{"compound": "AlLuY2O", "space_group": "P4/mmm", "system": "P = 15 GPa", "method": "DFT (PBEsol)", "DOS near EF (about ±0.2 eV) [states/eV per atom]": 0.461}
{"compound": "WTa4", "space_group": "R-3m", "system": "under uniaxial strain of -4.5% in the [11-20] direction", "method": "DFT (r2SCAN)", "DOS near EF (about ±0.2 eV) [states/eV per atom]": 0.993, "elastic strain energy [meV atom⁻¹]": 20.53, "σ (uniaxial, tension positive) [GPa]": -8.026}
{"compound": "MoCrN", "space_group": "P4/nmm", "method": "hybrid DFT (HSE06)", "DOS near EF (about ±0.2 eV) [states/eV per atom]": 0.337, "isotropic shear modulus μ (Hill approximation) [GPa]": 153.5, "Hill Young's modulus EH [GPa]": 400.5, "elastic stiffness c11 [GPa]": 622.5, "elastic stiffness c12 [GPa]": 323.1, "elastic stiffness c13 [GPa]": 148.7}
{"compound": "Sn2VNb5", "space_group": "P-4m2", "method": "DFT-LDA", "DOS near EF (about ±0.2 eV) [states/eV per atom]": 1.549}
{"compound": "MnNbTa", "space_group": "Imma", "method": "DFT (r2SCAN)", "DOS near EF (about ±0.2 eV) [states/eV per atom]": 0.721, "spin polarization around the Fermi energy [%]": 46.64, "largest local magnetic moment (spin contribution) [Bohr magnetons]": 2.256}
{"compound": "Sn3CuBa", "space_group": "I4mm", "method": "hybrid DFT (HSE06)", "DOS near EF (about ±0.2 eV) [states/eV per atom]": 0.238}
{"compound": "epsilon-Ag3Sn", "space_group": "Pmmn", "method": "TM", "DOS near EF (about ±0.2 eV) [states/eV per atom]": 0.249}
{"compound": "PdAg", "space_group": "Pmmn", "method": "hybrid DFT (HSE06)", "DOS near EF (about ±0.2 eV) [states/eV per atom]": 0.273, "avg. Fermi velocity vF [10⁵ m/s]": 7.170}
{"compound": "Ti2NbAl3", "space_group": "Cmmm", "method": "DFT (PBEsol)", "remark": "doubtful: the average over energy may be far from the value at the Fermi level itself, and can even change the other way", "DOS near EF (about ±0.2 eV) [states/eV per atom]": 0.695}
{"compound": "Zn3PtSc3Si2", "space_group": "P-62m", "method": "LDA (VWN)", "DOS near EF (about ±0.2 eV) [states/eV per atom]": 0.419}
{"compound": "Ba2MgCd3Ge4", "space_group": "C222", "system": "-1% biaxial strain in the (001) plane", "method": "PBEsol+D3(BJ)", "remark": "doubtful", "DOS near EF (about ±0.2 eV) [states/eV per atom]": 0.333}
{"compound": "AlGaZn2Ca", "space_group": "Imm2", "method": "DFT-LDA", "DOS near EF (about ±0.2 eV) [states/eV per atom]": 0.356}
{"compound": "Ba4PC", "space_group": "P2/m", "method": "DFT (PBEsol)", "DOS near EF (about ±0.2 eV) [states/eV per atom]": 0.704, "isotropic shear modulus μ (Hill approximation) [GPa]": 4.61, "Hill Young's modulus EH [GPa]": 12.08, "Voigt-Reuss-Hill Poisson ratio ν_VRH": 0.310, "polycrystalline longitudinal sound velocity [km s⁻¹]": 2.085, "isotropic aggregate VS [km s⁻¹]": 1.094}
{"compound": "AgCdScY", "space_group": "F-43m", "method": "LDA (VWN)", "DOS near EF (about ±0.2 eV) [states/eV per atom]": 1.074, "avg. Fermi velocity vF [10⁵ m/s]": 3.085}
{"compound": "AlW", "space_group": "P4/nmm", "system": "lattice parameters set to WSi values", "method": "PBEsol+SOC", "DOS near EF (about ±0.2 eV) [states/eV per atom]": 0.473, "avg. Fermi velocity vF [10⁵ m/s]": 4.331}
{"compound": "Cu2ZnPbS4", "space_group": "I-42m", "method": "optB88-vdW", "DOS near EF (about ±0.2 eV) [states/eV per atom]": 0.375}